NbSr2O4 (1 0 0) in I4/mmm (6.0 Å film) was studied in HSEsol, where its theoretical band gap equals 0.00 eV.
NiPdSb (1 1 0) in F-43m (10.4 Å film) was studied in HISS, where its theoretical band gap equals 0.00 eV.
AlZnPd2Sr in I-4m2 was studied in DFT-HSE06, where its theoretical band gap equals 0.00 eV.
Nb2Ta2CN3 (11-20) in P-3m1 (7.7 Å film) was studied in DFT-r2SCAN, where its theoretical band gap equals 0.00 eV.